{"compound": "methylated a-SiO2 slab modeling SiOCH, bearing 2.8 Si-CH3 groups and 1.4 OH groups per nm²", "system": "bis(1-dimethylamino-2-propoxo)copper adsorbed on a full inhibitor layer of (dimethylamino)trimethylsilane (bound by SiMe3(NMe2) + H* → SiC3H9* + C2H7N; 0.7 per nm²), 1.45 nm² slab cell, gas phase at 10 Pa", "method": "transition-state theory on rev-vdW-DF2//r2SCAN+rVV10", "remark": "not checked against measurements; one patch of a glass that a learned potential made; the slab may have a lower form; with estimated vibrations", "log10 of the equilibrium fractional coverage by the intact molecule at 250 °C, ignoring reactions": -8.4}